With DFT-LDA, we obtain for Ag1 Sb1 Sn2 [#166] ((0001) plane strained biaxially by -1%) a N(E) within ~0.2 eV of EF of 0.417 states/eV per atom, an average vF of 9.712 10⁵ m/s, a strain-induced change in total energy of 0.729 meV/atom and an average in-plane stress (tensile positive) of -0.393 GPa.
With WC, we obtain for Al2 Co2 Ge1 [#164] a N(E) within ~0.2 eV of EF of 0.629 states/eV per atom.
With DFT (r2SCAN), we obtain for Ba2 F2 Ir1 Rh1 Sb2 [#115] a N(E) within ~0.2 eV of EF of 0.514 states/eV per atom.
Calculations on Pu1 Sn1 [#225] with DFT (r2SCAN) (remark: not the ground state) yield a N(E) within ~0.2 eV of EF of 3.218 states/eV per atom, an average vF of 1.928 10⁵ m/s, a spin polarization near EF of 54.13 % and a maximum spin magnetic moment on a single atom of 5.064 μ_B.
Calculations on HfTa2C [Cmmm] (+3% uniaxial strain along [100]) with DFT (r2SCAN) yield a N(E) within ~0.2 eV of EF of 0.483 states/eV per atom, an average vF of 4.670 10⁵ m/s, a strain-induced change in total energy of 13.08 meV/atom and a stress along the uniaxial loading direction (positive for tension) of 8.646 GPa.
Calculations on La1 P2 Pt2 Sr1 [#164] ((0001) plane strained biaxially by +1%) with HSEsol yield a N(E) within ~0.2 eV of EF of 0.155 states/eV per atom.
Calculations on ZrTa2S2Se4 [P3m1] with r²SCAN+rVV10 yield a N(E) within ~0.2 eV of EF of 0.645 states/eV per atom.
With DFT (PBEsol), we obtain for TiNb3CN3 [R3m] a N(E) within ~0.2 eV of EF of 0.391 states/eV per atom.